Simulation summary

Compound, System, Theory, Remark, Mean H-Ru ICOHP (added H bonded to 1 Al and 2 Ru) [eV], Mean H-Ru bond order ICOBI (added H bonded to 1 Al and 2 Ru), Mean H-Al ICOHP (added H bonded to 1 Al and 2 Ru) [eV], Mean H-Al bond order ICOBI (added H bonded to 1 Al and 2 Ru)
"bare RuAl(110) following hydrogen adsorption, 8.0 × 10¹⁴ cm⁻² H added", 1.00 nm² cell, r²SCAN+rVV10, from a provisional projection; r2SCAN+rVV10's magnetism here may be an artefact, -1.77, 0.25, -2.10, 0.27